Calculated properties

Within r²SCAN+rVV10//rev-vdW-DF2, the reaction cyclo[C(CHCH3)CHCHCHCHCH]* → cyclo[C(CHCH2)CHCHCHCHCH]* + H* on Mo(110) (remark: the same calculation in rev-vdW-DF2 missed its lab check) is found to have a transition-state energy relative to the adsorbed reactant of 0.36 eV.

Within RPBE//rev-vdW-DF2, the reaction CH3C(O)2CHC(CH)O* → CH3C(O)2CHC(C)O* + H* on Ru(10-11) is found to have a transition-state energy relative to the adsorbed reactant of 0.48 eV.